DFT results

Compound  Symmetry  System  Method  Remark  Quadrupole coupling eQVzz/h of ⁴⁷Ti [MHz]
beta-Si3N4  P63/m  Ti on Si's site next to a vacancy of N, charge -3, spin 1, on the N site with 3 Si at a mean 1.74 Å, about Cs symmetry, nucleus: Ti with 3 N at 2.02 to 2.11 Å and 2 Si at 2.48 Å, part of the defect and with the most spin  PBEsol on HSE06 geometries  not checked against measurements; the ground state is unsure  43.9